Simulation summary

SevenNet-l3i5 (machine-learned potential) predicts that monoclinic SnHgCu$_{2}$S$_{2}$Se$_{2}$ (C2) has a lowest optical phonon at the zone centre (negative if imaginary) of 38.31 cm⁻¹.

PBEsol predicts that rhombohedral B$_{2}$NP (R3m) (biaxially strained by +1.5% in the (10$\bar{1}$0) plane) has a lowest optical phonon at the zone centre (negative if imaginary) of 292.8 cm⁻¹.

PET-MAD-S 1.6 (machine-learned potential) predicts that tetragonal Tl$_{2}$SbBi (I$\bar{4}$2d) (remark: metallic, and in good metals electrons carry most of the heat; the lattice part leaves out scattering by electrons, so may be too high) has a lowest optical phonon at the zone centre (negative if imaginary) of 14.22 cm⁻¹, a mean lattice thermal conductivity at 300 K of 0.785 W/(m K), a lattice thermal conductivity across the c axis at 300 K of 0.824 W/(m K), a lattice thermal conductivity along the c axis at 300 K of 0.707 W/(m K) and a mean lattice thermal conductivity at 300 K with a single isotope of each element of 0.785 W/(m K).

PET-MAD-S 1.6 (machine-learned potential) predicts that SrCu2Al (R-3m) has a lowest optical phonon at the zone centre (negative if imaginary) of 73.58 cm⁻¹.